When a neutral Se vacancy in Sc4SeS3 [#221] (32-atom supercell, referenced to the pure elements) is calculated with SevenNet-l3i5 (machine-learned potential), the defect formation energy is 3.40 eV.
When neutral Pd on the Ta site in ZnPd9Ta2 [#123] (24-atom supercell, referenced to the pure elements) is calculated with BEEF-vdW (remark: doubtful: it includes the strain energy of another functional's geometry), the defect formation energy is 1.35 eV.
When the neutral N interstitial in Mo5Nb5Si6 [#1] (32-atom supercell, referenced to the pure elements) is calculated with hybrid DFT (HSE06) (remark: doubtful: it includes the strain energy of another functional's geometry), the defect formation energy is 1.06 eV.
We ran PET-OMat-S (machine-learned potential) on a neutral Mn vacancy (site 1 of 3) in Mn5Al [Cmmm] (36-atom cell, Mn-rich) and found that its defect formation energy is 1.54 eV.
We ran hybrid DFT (HSE06) on a neutral Sn vacancy (site 5 of 7) in SnGe [R3m] (42-atom cell, Ge-rich) (remark: doubtful: it includes the strain energy of another functional's geometry) and found that its defect formation energy is 1.59 eV.
When a neutral H vacancy in CdCaPH [#186] (32-atom supercell, referenced to the pure elements) is calculated with hybrid DFT (HSE06) (remark: doubtful: it includes the strain energy of another functional's geometry), the defect formation energy is 0.77 eV.
We ran DFT (r2SCAN) on the neutral Cu interstitial in ZnMn2O6 [#162] (27-atom supercell, referenced to the pure elements) (remark: doubtful) and found that its defect formation energy is -2.32 eV.
We ran DFT (r2SCAN) on a neutral Pd vacancy in Pd3CdO4 [#223] (32-atom supercell, referenced to the pure elements) and found that its defect formation energy is 1.33 eV.